DFT results

[r²SCAN] HfZrO4 [#7], V_O–V_O center, on the O site with 2 Hf + 2 Zr neighbours at a mean 2.19 Å and the O site with 2 Hf + 2 Zr neighbours at a mean 2.19 Å, net spin 0 μB at charge 0 and 1 μB at charge -1, metastable configuration at charge 0 (remark: one charge is never the lowest (negative U); the host also self-traps holes; such values missed their lab check): emission linewidth at 0 K for hole capture by the -1 charge state = 0.44 eV
[DD-r²SCAN] orthorhombic HfO2 [#29], C_O, 4-coordinate O site, mean O–Hf bond length 2.18 Å, spin-only moments 1 μB (charge +5) and 0 μB (charge +4) (remark: it has rearranged away from the named sites; one charge is never the lowest (negative U); an unsure charge correction; a lower structure may be missing; such values missed their lab check): emission FWHM at 0 K for electron capture in charge state +5 = 0.66 eV